DFT (r2SCAN) gives N₅Sc₆ [C2/m, No. 12] a lattice constant a of 5.536 Å, a lattice constant b of 9.571 Å, a lattice constant c of 5.533 Å, a density of 4.086 g/cm³, a mean distance to the nearest neighbour of 2.182 Å and a β of the conventional cell of 109.6 °.

Experimentally, GeNi3Te2 (P63/mmc) has a = 3.911, c = 16.02 Å (hexagonal) and a density of 7.89 g/cm³ (hexagonal, X-ray density). r²SCAN+D3(BJ) gives GeNi₃Te₂ [P6₃/mmc, No. 194] a lattice constant a of 3.903 Å, a lattice constant c of 16.28 Å, a density of 7.795 g/cm³, a mean distance to the nearest neighbour of 2.460 Å and a mean spacing of the layers of 8.138 Å.

DFT (r2SCAN) predicts that Pd3Ni3In14 [R3m] has a lattice constant a of 13.22 Å and a lattice constant c of 8.084 Å.

DFT (r2SCAN) gives Sc4In2AlN7 [C2/m] a lattice constant a of 13.87 Å, a lattice constant b of 3.169 Å and a lattice constant c of 7.769 Å.

DFT (r2SCAN) gives Ga5As2Sb3 [Cm] a lattice constant a of 13.93 Å, a lattice constant b of 4.214 Å, a lattice constant c of 10.31 Å, a density of 5.447 g/cm³, a mean distance to the nearest neighbour of 2.538 Å and a β of the conventional cell of 119.5 °.

DFT (r2SCAN) predicts that Sb substituting for Bi in Ca2ScBiO6 [P21/c] (1 in 4) has a lattice constant a of 5.550 Å, a lattice constant b of 5.738 Å, a lattice constant c of 9.701 Å, a mean distance from the doped site to its 6 nearest neighbours of 2.002 Å and a change in volume per atom of -1.335 %.

DFT (r2SCAN) gives the point defect Pd_Fe in rhombohedral BiFeO₃ (1 in 6) a lattice constant a of 5.594 Å, a lattice constant c of 13.91 Å, a mean distance from the doped site to its 6 nearest neighbours of 2.092 Å and a change in volume per atom of 0.945 %.

r²SCAN+D3(BJ) gives the point defect As_S (site 1 of 4) in GaIn₃S₂Se₂ [Pm, No. 6] (1 in 8) a lattice constant a of 6.773 Å, a lattice constant b of 3.904 Å, a lattice constant c of 16.15 Å, a mean distance from the doped site to its 3 nearest neighbours of 2.523 Å and a change in volume per atom of 0.042 %.

DFT (r2SCAN) predicts that Zn substituting for Cu in Cu2GaAlS4 [I-42m] (25% Zn) has a lattice constant a of 5.388 Å, a lattice constant c of 10.56 Å, a mean distance from the doped site to its 4 nearest neighbours of 2.339 Å and a change in volume per atom of 3.981 %.

DFT (r2SCAN) gives the point defect Ti_Hf in CuHfInO₄ [Pmc2₁, No. 26] (1 in 4) a lattice constant a of 3.175 Å, a lattice constant b of 9.982 Å, a lattice constant c of 5.472 Å, a mean distance from the doped site to its 6 nearest neighbours of 2.023 Å and a change in volume per atom of -2.107 %.

DFT (r2SCAN) predicts that Pb₃SeZr₅ [P6₃/mcm, No. 193] has a lattice constant a of 8.713 Å and a lattice constant c of 6.120 Å.

DFT (r2SCAN) predicts that the point defect Sn_As in As₂Cu₃Fr₃ [R3̄m, No. 166] (1 in 8) has a lattice constant a of 6.521 Å, a lattice constant c of 21.37 Å, a mean distance from the doped site to its 3 nearest neighbours of 2.534 Å and a change in volume per atom of 1.958 %.